{"formula": "amorphous In-Ga oxide (In:Ga = 2:1)", "case": "In atom (bonded to 4 O and 1 H; to 6 O without the defect; 2.14 Å from the defect) at an O vacancy holding two H (charge 0; as two H on metals; the missing O was bonded to 4 In; nearest metals In at 2.1 Å, In at 2.2 Å, In at 2.6 Å, In at 2.6 Å and In at 3.5 Å)", "xc": "LAK on r2SCAN geometries", "remark": "such values missed their lab check, which had only other elements; a learned potential made the glass", "¹¹⁵In NQCC (C_Q) [MHz]": 202}